Calculated properties

formula; space group; case; functional; calculated band gap [eV]
Ge5Sn3; R3m; -; HSE06; 0.00
InGa2Al2Sb5; I-4m2; -; HSE12s; 1.02
Ti3Cd2; R-3m; using the Ti3Al2 cell parameters; r²SCAN; 0.00
Cs2AcLaTeS3; Pm; on the lattice of Cs2AcLaSeS3; HSE06; 2.61
ZrVNbN3; P3m1; using the ZrTiNbN3 cell parameters; revTPSS; 0.00
SrRhSi; P4/nmm; -; rev-vdW-DF2; 0.00
TiSiO4; I-4; (001) in-plane biaxial strain of -1%; HSE06; 5.88
LaSb2O4Cl; P4/mmm; -; r²SCAN; 0.95